First-principles data

Compound & Space group & Method & Result \\
\hline
Co2CrO5 & C2/c & r2SCAN+U & 3d orbital population per Co atom (occupied states) 7.1; VBM-referenced center of mass of the occupied Co 3d partial DOS -2.70 eV; 3d orbital population per Cr atom (occupied states) 4.0; VBM-referenced center of mass of the occupied Cr 3d partial DOS -3.09 eV; 2p orbital population per O atom (occupied states) 4.9; VBM-referenced center of mass of the occupied O 2p partial DOS -3.93 eV \\
Ta$_4$Nb$_2$Ga$_3$C$_3$ & C2/c & r²SCAN & 4p orbital population per Ga atom (occupied states) 2.2; occupied Ga 4p band center relative to the Fermi level -3.37 eV; 2p orbital population per C atom (occupied states) 3.2; occupied C 2p band center relative to the Fermi level -5.18 eV \\
Li$_3$PaNp$_2$Te$_6$ & C2/m & r2SCAN+rVV10 & 6d orbital population per Pa atom (occupied states) 2.5; 5f orbital population per Pa atom (occupied states) 1.9; occupied Pa 5f band center relative to the Fermi level -0.94 eV; 6d orbital population per Np atom (occupied states) 2.1; 5f orbital population per Np atom (occupied states) 4.2; occupied Np 5f band center relative to the Fermi level -1.55 eV \\
C$_{10}$H$_{18}$FN$_7$STe & P$\bar{1}$ & r2SCAN+rVV10 & 2p orbital population per C atom (occupied states) 2.8; VBM-referenced center of mass of the occupied C 2p partial DOS -5.26 eV; 1s orbital population per H atom (occupied states) 0.7; VBM-referenced center of mass of the occupied H 1s partial DOS -5.32 eV; 2p orbital population per N atom (occupied states) 3.5; VBM-referenced center of mass of the occupied N 2p partial DOS -3.73 eV \\
K$_3$Mg$_2$Cl$_6$F & I4/mmm & r2SCAN+rVV10 & 3p orbital population per K atom (occupied states) 6.0; VBM-referenced center of mass of the occupied K 3p partial DOS -11.27 eV; 3p orbital population per Cl atom (occupied states) 5.8; VBM-referenced center of mass of the occupied Cl 3p partial DOS -1.17 eV; 2p orbital population per F atom (occupied states) 5.8; VBM-referenced center of mass of the occupied F 2p partial DOS -2.91 eV \\
TaI$_2$Cl$_2$ & Immm & r2SCAN+rVV10 & 5d orbital population per Ta atom (occupied states) 3.7; 5p orbital population per I atom (occupied states) 5.1; VBM-referenced center of mass of the occupied I 5p partial DOS -2.42 eV; 3p orbital population per Cl atom (occupied states) 5.3; VBM-referenced center of mass of the occupied Cl 3p partial DOS -3.27 eV \\
Fe$_3$Si (triiron silicide) & Immm & r²SCAN & 3d orbital population per Fe atom (occupied states) 6.8; occupied Fe 3d band center relative to the Fermi level -2.75 eV; 3p orbital population per Si atom (occupied states) 3.2; occupied Si 3p band center relative to the Fermi level -4.80 eV \\
KCuMgCl$_5$ & C2/c & r2SCAN+U+rVV10 & 3p orbital population per K atom (occupied states) 6.0; VBM-referenced center of mass of the occupied K 3p partial DOS -11.11 eV; 3d orbital population per Cu atom (occupied states) 9.3; VBM-referenced center of mass of the occupied Cu 3d partial DOS -3.30 eV; 3p orbital population per Cl atom (occupied states) 5.7; VBM-referenced center of mass of the occupied Cl 3p partial DOS -1.49 eV \\
Cs$_3$YF$_6$ & P2$_1$/c & r²SCAN & 5p orbital population per Cs atom (occupied states) 5.9; VBM-referenced center of mass of the occupied Cs 5p partial DOS -4.52 eV; 4d orbital population per Y atom (occupied states) 1.0; VBM-referenced center of mass of the occupied Y 4d partial DOS -1.13 eV; 2p orbital population per F atom (occupied states) 5.7; VBM-referenced center of mass of the occupied F 2p partial DOS -0.58 eV \\
cubic Mn$_3$B$_7$O$_{13}$Cl & - & r2SCAN+U & 3d orbital population per Mn atom (occupied states) 5.1; VBM-referenced center of mass of the occupied Mn 3d partial DOS -2.58 eV; 2p orbital population per B atom (occupied states) 1.1; VBM-referenced center of mass of the occupied B 2p partial DOS -6.92 eV; 2p orbital population per O atom (occupied states) 5.0; VBM-referenced center of mass of the occupied O 2p partial DOS -4.70 eV \\
MgTi2Co3 & P4/mmm & r²SCAN & 3d orbital population per Ti atom (occupied states) 3.0; occupied Ti 3d band center relative to the Fermi level -2.28 eV; 3d orbital population per Co atom (occupied states) 7.9; occupied Co 3d band center relative to the Fermi level -2.05 eV \\
La$_3$Pt$_4$Zn$_7$ & C2/m & r²SCAN & 5d orbital population per La atom (occupied states) 2.5; occupied La 5d band center relative to the Fermi level -2.80 eV; 4f orbital population per La atom (occupied states) 0.2; occupied La 4f band center relative to the Fermi level -2.09 eV; 5d orbital population per Pt atom (occupied states) 9.2; occupied Pt 5d band center relative to the Fermi level -3.35 eV \\
Y2Ag2Te3Se & Cm & r2SCAN+rVV10 & 4d orbital population per Ag atom (occupied states) 9.9; VBM-referenced center of mass of the occupied Ag 4d partial DOS -4.20 eV; 4d orbital population per Y atom (occupied states) 1.9; 5s orbital population per Te atom (occupied states) 1.7; VBM-referenced center of mass of the occupied Te 5s partial DOS -11.20 eV; 5p orbital population per Te atom (occupied states) 4.7 \\
Cs2ThI4Br2 & C2/m & r2SCAN+rVV10 & 5p orbital population per Cs atom (occupied states) 6.0; VBM-referenced center of mass of the occupied Cs 5p partial DOS -7.18 eV; 6d orbital population per Th atom (occupied states) 2.3; 5f orbital population per Th atom (occupied states) 0.6; VBM-referenced center of mass of the occupied Th 5f partial DOS -0.88 eV; 5p orbital population per I atom (occupied states) 5.4 \\
C$_{15}$H$_{12}$N$_2$O$_4$S & P$\bar{1}$ & r2SCAN+rVV10 & 2p orbital population per C atom (occupied states) 2.5; VBM-referenced center of mass of the occupied C 2p partial DOS -6.22 eV; 1s orbital population per H atom (occupied states) 0.6; VBM-referenced center of mass of the occupied H 1s partial DOS -6.75 eV; 2p orbital population per O atom (occupied states) 4.1; VBM-referenced center of mass of the occupied O 2p partial DOS -5.69 eV \\
Ho$_2$Pd$_2$In & P4/mbm & r²SCAN & 5d orbital population per Ho atom (occupied states) 2.0; occupied Ho 5d band center relative to the Fermi level -2.51 eV; 4d orbital population per Pd atom (occupied states) 9.3; occupied Pd 4d band center relative to the Fermi level -3.48 eV; 5s orbital population per In atom (occupied states) 1.2; occupied In 5s band center relative to the Fermi level -5.70 eV \\